Ba1 Cr9 Ga3 O19 [P63mc, #186]
functional: r2SCAN+U
Ba-site Vzz: -4.94 ×10²¹ V/m²
barium electric field gradient (EFG) asymmetry parameter: 0.03
Ba quadrupolar coupling constant CQ (absolute value): 28.2 MHz
maximum barium nuclear quadrupole resonance (NQR) frequency: 14.1 MHz

Au3 Ba2 Ge4 Pd1 [P-4m2, #115]
functional: DFT (r2SCAN)
Ba-site Vzz: 1.73 ×10²¹ V/m²
barium electric field gradient (EFG) asymmetry parameter: 0.27
Ba quadrupolar coupling constant CQ (absolute value): 9.87 MHz
maximum barium nuclear quadrupole resonance (NQR) frequency: 4.99 MHz
Pd-site Vzz: 4.23 ×10²¹ V/m²
palladium electric field gradient (EFG) asymmetry parameter: 0.00

Bi1 Se6 Ti2 [C2/m, #12]
functional: r2SCAN+rVV10
Ti-site Vzz: -1.57 ×10²¹ V/m²
titanium electric field gradient (EFG) asymmetry parameter: 0.29
Ti quadrupolar coupling constant CQ (absolute value): 9.38 MHz
maximum titanium nuclear quadrupole resonance (NQR) frequency: 1.99 MHz
Bi-site Vzz: 14.4 ×10²¹ V/m²
bismuth electric field gradient (EFG) asymmetry parameter: 0.53

Ag5 Sb1 Te6 [C2/m, #12]
functional: r2SCAN+rVV10
Sb-site Vzz: 1.75 ×10²¹ V/m²
antimony electric field gradient (EFG) asymmetry parameter: 0.67
Sb quadrupolar coupling constant CQ (absolute value): 23.0 MHz
maximum antimony nuclear quadrupole resonance (NQR) frequency: 6.43 MHz

Al5 Ir6 V1 [Immm, #71]
functional: DFT (r2SCAN)
V-site Vzz: -0.27 ×10²¹ V/m²
vanadium electric field gradient (EFG) asymmetry parameter: 0.40
V quadrupolar coupling constant CQ (absolute value): 0.335 MHz
maximum vanadium nuclear quadrupole resonance (NQR) frequency: 0.071 MHz

Ba1 Cl8 Ge2 Mn1 [P-1, #2]
functional: r2SCAN+U+rVV10
Ba-site Vzz: -9.55 ×10²¹ V/m²
barium electric field gradient (EFG) asymmetry parameter: 0.49
Ba quadrupolar coupling constant CQ (absolute value): 54.5 MHz
maximum barium nuclear quadrupole resonance (NQR) frequency: 28.3 MHz
Mn-site Vzz: 5.91 ×10²¹ V/m²
manganese electric field gradient (EFG) asymmetry parameter: 0.47

Cr4 F24 Nb1 Zr3 [Pm, #6]
functional: r2SCAN+U
Nb-site Vzz: 11.2 ×10²¹ V/m²
niobium electric field gradient (EFG) asymmetry parameter: 0.32
Nb quadrupolar coupling constant CQ (absolute value): 86.8 MHz
maximum niobium nuclear quadrupole resonance (NQR) frequency: 14.3 MHz

Si1 Sr2 Zn1 [Amm2, #38]
functional: DFT (r2SCAN)
Zn-site Vzz: 7.55 ×10²¹ V/m²
zinc electric field gradient (EFG) asymmetry parameter: 0.59
Zn quadrupolar coupling constant CQ (absolute value): 22.3 MHz
maximum zinc nuclear quadrupole resonance (NQR) frequency: 6.31 MHz
Si-site Vzz: 1.75 ×10²¹ V/m²
silicon electric field gradient (EFG) asymmetry parameter: 0.96

Tl2Ag2TiS4 [P42/mcm]
functional: r2SCAN+rVV10
Tl-site Vzz: -2.08 ×10²¹ V/m²
thallium electric field gradient (EFG) asymmetry parameter: 0.45
Ag-site Vzz: -4.62 ×10²¹ V/m²
silver electric field gradient (EFG) asymmetry parameter: 0.14
Ti-site Vzz: -1.44 ×10²¹ V/m²
titanium electric field gradient (EFG) asymmetry parameter: 0.00

As4 Mg1 Rh6 [P-6m2, #187]
functional: DFT (r2SCAN)
Mg-site Vzz: 0.04 ×10²¹ V/m²
magnesium electric field gradient (EFG) asymmetry parameter: 0.00
Mg quadrupolar coupling constant CQ (absolute value): 0.211 MHz
maximum magnesium nuclear quadrupole resonance (NQR) frequency: 0.063 MHz

BaRhSb [P21/c]
functional: r2SCAN+rVV10
Ba-site Vzz: -4.13 ×10²¹ V/m²
barium electric field gradient (EFG) asymmetry parameter: 0.60
Ba quadrupolar coupling constant CQ (absolute value): 23.6 MHz
maximum barium nuclear quadrupole resonance (NQR) frequency: 12.5 MHz
Rh-site Vzz: 7.26 ×10²¹ V/m²
rhodium electric field gradient (EFG) asymmetry parameter: 0.98

K2 S1 Se1 Sn1 [P21/m, #11]
functional: r2SCAN+rVV10
Sn-site Vzz: -19.2 ×10²¹ V/m²
tin electric field gradient (EFG) asymmetry parameter: 0.39
Se-site Vzz: -24.5 ×10²¹ V/m²
selenium electric field gradient (EFG) asymmetry parameter: 0.62
S-site Vzz: 10.3 ×10²¹ V/m²
sulfur electric field gradient (EFG) asymmetry parameter: 0.20

Cu1 Ga2 Ni1 Sr2 [Ibam, #72]
functional: DFT (r2SCAN)
Ga-site Vzz: 3.56 ×10²¹ V/m²
gallium electric field gradient (EFG) asymmetry parameter: 0.15
Ga quadrupolar coupling constant CQ (absolute value): 14.7 MHz
maximum gallium nuclear quadrupole resonance (NQR) frequency: 7.39 MHz

Ag1 S4 Ti1 Zr1 [Imm2, #44]
functional: DFT (r2SCAN)
Zr-site Vzz: -2.04 ×10²¹ V/m²
zirconium electric field gradient (EFG) asymmetry parameter: 0.18
Zr quadrupolar coupling constant CQ (absolute value): 8.68 MHz
maximum zirconium nuclear quadrupole resonance (NQR) frequency: 2.59 MHz
Ti-site Vzz: 2.71 ×10²¹ V/m²
titanium electric field gradient (EFG) asymmetry parameter: 0.59

In1 Ir1 La1 O6 [P-31c, #163]
functional: DFT (r2SCAN)
La-site Vzz: -3.04 ×10²¹ V/m²
lanthanum electric field gradient (EFG) asymmetry parameter: 0.17
La quadrupolar coupling constant CQ (absolute value): 15.1 MHz
maximum lanthanum nuclear quadrupole resonance (NQR) frequency: 3.23 MHz
In-site Vzz: 6.08 ×10²¹ V/m²
indium electric field gradient (EFG) asymmetry parameter: 0.05

Mn1 Pt9 Sn2 [P4/mmm, #123]
functional: DFT (r2SCAN)
Sn-site Vzz: 0.96 ×10²¹ V/m²
tin electric field gradient (EFG) asymmetry parameter: 0.00

Zr6FeCo [Amm2]
functional: DFT (r2SCAN)
Fe-site Vzz: 4.43 ×10²¹ V/m²
iron electric field gradient (EFG) asymmetry parameter: 0.29
Co-site Vzz: 8.23 ×10²¹ V/m²
cobalt electric field gradient (EFG) asymmetry parameter: 0.17
Co quadrupolar coupling constant CQ (absolute value): 83.5 MHz
maximum cobalt nuclear quadrupole resonance (NQR) frequency: 17.8 MHz

Mn1 S6 Sb2 Tl2 [C2/m, #12]
functional: r2SCAN+rVV10
Tl-site Vzz: -11.3 ×10²¹ V/m²
thallium electric field gradient (EFG) asymmetry parameter: 0.16
Mn-site Vzz: -0.78 ×10²¹ V/m²
manganese electric field gradient (EFG) asymmetry parameter: 0.27
Mn quadrupolar coupling constant CQ (absolute value): 6.22 MHz
maximum manganese nuclear quadrupole resonance (NQR) frequency: 1.84 MHz

Ca8CuAu2 [Cm]
functional: DFT (r2SCAN)
Cu-site Vzz: -1.51 ×10²¹ V/m²
copper electric field gradient (EFG) asymmetry parameter: 0.75
Cu quadrupolar coupling constant CQ (absolute value): 8.02 MHz
maximum copper nuclear quadrupole resonance (NQR) frequency: 4.37 MHz

Y4Rh2Cu [R-3m]
functional: DFT (r2SCAN)
Rh-site Vzz: -0.66 ×10²¹ V/m²
rhodium electric field gradient (EFG) asymmetry parameter: 0.00
Cu-site Vzz: 0.12 ×10²¹ V/m²
copper electric field gradient (EFG) asymmetry parameter: 0.00
Cu quadrupolar coupling constant CQ (absolute value): 0.643 MHz
maximum copper nuclear quadrupole resonance (NQR) frequency: 0.322 MHz

Cu4 Mg1 Si2 [R-3m, #166]
functional: DFT (r2SCAN)
Mg-site Vzz: -0.60 ×10²¹ V/m²
magnesium electric field gradient (EFG) asymmetry parameter: 0.00
Mg quadrupolar coupling constant CQ (absolute value): 2.87 MHz
maximum magnesium nuclear quadrupole resonance (NQR) frequency: 0.862 MHz
Si-site Vzz: 2.26 ×10²¹ V/m²
silicon electric field gradient (EFG) asymmetry parameter: 0.00

CaNbSi2O7 [C2]
functional: DFT (r2SCAN)
Ca-site Vzz: 4.86 ×10²¹ V/m²
calcium electric field gradient (EFG) asymmetry parameter: 0.52
Ca quadrupolar coupling constant CQ (absolute value): 4.80 MHz
maximum calcium nuclear quadrupole resonance (NQR) frequency: 0.999 MHz
Nb-site Vzz: 6.44 ×10²¹ V/m²
niobium electric field gradient (EFG) asymmetry parameter: 0.22

C12H12CdI2N2 [C2/c, #15]
functional: r2SCAN+rVV10
N-site Vzz: -5.88 ×10²¹ V/m²
nitrogen electric field gradient (EFG) asymmetry parameter: 0.36
N quadrupolar coupling constant CQ (absolute value): 2.91 MHz
maximum nitrogen nuclear quadrupole resonance (NQR) frequency: 2.44 MHz
Cd-site Vzz: -8.01 ×10²¹ V/m²
cadmium electric field gradient (EFG) asymmetry parameter: 0.11

Ba2 Ca3 Sr7 [P2/m, #10]
functional: DFT (r2SCAN)
Ba-site Vzz: 6.24 ×10²¹ V/m²
barium electric field gradient (EFG) asymmetry parameter: 0.30
Ba quadrupolar coupling constant CQ (absolute value): 35.6 MHz
maximum barium nuclear quadrupole resonance (NQR) frequency: 18.1 MHz